DFT results

Q: What does DFT-r2SCAN give for RbEu(SO4)2 in C2/c?
A: The elastic constant C<sub>11</sub> is 40.5 GPa, the elastic constant C<sub>12</sub> is 21.6 GPa, the elastic constant C<sub>13</sub> is 19.0 GPa, the elastic constant C<sub>22</sub> is 86.6 GPa, the elastic constant C<sub>23</sub> is 21.8 GPa and the elastic constant C<sub>33</sub> is 67.9 GPa.

Q: What does DFT-HSE06 give for Rb3SiTe3 in C2/m?
A: The theoretical band gap E<sub>g</sub> is 2.6 eV.

Task: estimate the r2SCAN+rVV10 result for Li2Hf(OH)6 in R-3.
Answer: electron effective mass 0.55 mₑ

Task: estimate the r2SCAN+rVV10 result for C<sub>8</sub>H<sub>16</sub>Au<sub>2</sub>N<sub>8</sub>Pt in P-1, no. 2.
Answer: Bader volume averaged over Pt sites 18.5 Å³, Bader volume averaged over Au sites 29.1 Å³, Bader volume averaged over C sites 9.5 Å³, Bader volume averaged over N sites 16.5 Å³ and Bader volume averaged over H sites 4.7 Å³